At the RPBE at r²SCAN's lattice level, hydrogen in an interstitial position in cubic diamond (carbon) (D3d-symmetric defect, q = -1) shows a mean distance from H to 2 C neighbours (for the defect's H) of 1.163 Å.